Calculations on CaF2-type CoSi2 with GFN1-xTB (tight binding) yield a lowest q = 0 optical phonon frequency ν_opt (minus sign if imaginary) of 307.8 cm⁻¹.
Calculations on Zr2NbV2Re in C2/m (+3% biaxial strain in the (010) plane, other dimensions held) with PBE yield a DOS near EF (about ±0.2 eV) of 1.236 states/eV per atom, a strain energy of 36.63 meV atom⁻¹ and an avg. in-plane stress (+ = tension) of 9.993 GPa.
Calculations on rocksalt YSb with PBE yield a DOS near EF (about ±0.2 eV) of 0.144 states/eV per atom.
Calculations on Al2AsSb in R3m with PBE yield a lowest q = 0 optical phonon frequency ν_opt (minus sign if imaginary) of 61.03 cm⁻¹.